DFT results

Formula	Space group	System	Theory	Remark	Result
reactant complex of the gas-phase protolysis Ir(MeCp)(chd) + HCOOH → Ir(HCOO)(chd) + MeCpH	-	singlet; MeCpH: 1-methylcyclopentadiene, chd: 1,3-cyclohexadiene	ωB97X-D3(BJ)	-	d(Ir–C) for the bond broken by the reaction 2.18 Å; bond order (Mayer) of the Ir–C bond broken on going from reactants to products 2.10; d(H–O) for the bond broken by the reaction 0.99 Å; bond order (Mayer) of the H–O bond broken on going from reactants to products 0.88; separation of the iridium and oxygen atoms between which the reaction forms a bond 3.51 Å; Mayer bond order of the new Ir–O bond made by the reaction 0.00
Al(N(CH3)2)2Cl adsorbed on a (110)-oriented, aluminum-terminated Al3Ta substrate	-	-	r2SCAN+rVV10//rev-vdW-DF2	the same calculation in rev-vdW-DF2 missed its lab check on binding energies	harmonic Gibbs free energy of adsorption at 10 Pa and 200 °C -1.73 eV; harmonic Gibbs free energy of adsorption at 10 Pa and 300 °C -1.41 eV; harmonic Gibbs free energy of adsorption at 10 Pa and 400 °C -1.09 eV
clean Ru(0001) surface	-	reaction [C5H7O2]* + Ru(chd)(CO)3 → [C5H7O2]Ru(chd)(CO)2* + CO (Ru(chd)(CO)3 = tricarbonyl(1,3-cyclohexadiene)ruthenium) at a full inhibitor layer of acetylacetone (enol) (bound by Hacac → C5H7O2* + ½ H2; 2.5 per nm²), 1.57 nm² cell, gas at 10 Pa	transition-state theory on r2SCAN+rVV10	not checked against measurements; an unconfirmed saddle; with estimated vibrations	log10 of the net turnover frequency in s⁻¹ at 150 °C, neglecting competing reactions -17.1; log10 of the net turnover frequency in s⁻¹ at 250 °C, neglecting competing reactions -14.6; log10 of the net turnover frequency in s⁻¹ at 350 °C, neglecting competing reactions -12.9
Na3AgIn2	Fd-3m	r2SCAN structure	LAK	-	product of bulk resistivity and electron mean free path, ρ₀λ, for constant mean free path 31.1 ×10⁻¹⁶ Ω m²